When B2 MnNi is calculated with revPBE, the density of states within about 0.2 eV of the Fermi level is 0.720 states/eV per atom, the mean Fermi velocity is 3.597 10⁵ m/s, the spin polarisation near the Fermi level is -61.47 % and the largest spin moment on one atom is 3.575 μB.
We ran r²SCAN on copper (110) (5.1 Å film) (remark: doubtful) and found that its density of states within about 0.2 eV of the Fermi level is 0.365 states/eV per atom.
When fcc lanthanum metal (001) [Fm-3m] (10.3 Å film) is calculated with PBEsol, the density of states within about 0.2 eV of the Fermi level is 1.960 states/eV per atom.
We ran PBE on Pd3In [Pm-3m] and found that its density of states within about 0.2 eV of the Fermi level is 0.761 states/eV per atom and its mean Fermi velocity is 3.703 10⁵ m/s.
We ran revPBE+D3(BJ) on a (010) film of Ba2AlAs (about 8 Å thick (on the ordered crystal's own axes)) and found that its density of states within about 0.2 eV of the Fermi level is 1.000 states/eV per atom.
When Mo2NbTi (010) [Imm2] (4.5 Å film) is calculated with r²SCAN, the density of states within about 0.2 eV of the Fermi level is 1.306 states/eV per atom.
We ran LDA on AlCuCo [F-43m] and found that its density of states within about 0.2 eV of the Fermi level is 0.851 states/eV per atom, its mean Fermi velocity is 2.951 10⁵ m/s and its largest spin moment on one atom is 0.000 μB.
We ran WC on a (100) thin film of ordered NiGe0.5Si0.5 (about 9 Å thick, with Pt for the outermost Ge) and found that its density of states within about 0.2 eV of the Fermi level is 0.493 states/eV per atom.
When a (001) thin film of elemental tantalum (about 10 Å thick, with Ti for the outermost Ta) is calculated with optB86b-vdW, the density of states within about 0.2 eV of the Fermi level is 1.409 states/eV per atom.
When the (100) surface of NiSi [Pmmn] (4.4 Å film) is calculated with r²SCAN, the density of states within about 0.2 eV of the Fermi level is 0.317 states/eV per atom.
When the (101) surface of θ-Al2Cu [I4/mcm] (5.7 Å film) is calculated with PBE, the density of states within about 0.2 eV of the Fermi level is 0.326 states/eV per atom.
When AgAu2 (11-20) [P-3m1] (7.2 Å film) is calculated with LDA (remark: doubtful), the density of states within about 0.2 eV of the Fermi level is 0.234 states/eV per atom.